Q: What does Meep, on r2SCAN+U with the gap of HSE06 give for Mg₂CrTi₂O₈ (magnesium chromium titanium oxide) (space group No. 14)?
A: The wire-grid extinction ratio at 193 nm is 36.5 dB and the wire-grid transmittance at 193 nm is 27 %.